Compound	Symmetry	Case	Theory	Average outward displacement of the defect's nearest neighbors [Å]	Maximum atomic displacement in the host lattice [Å]
SSeW	P-6m2	point defect W_S^{0}, 24 atoms per supercell	rev-vdW-DF2	-0.082	0.094
YN	F-43m	neutral N vacancy, 32-atom cell	DFT (PBE)	0.088	0.088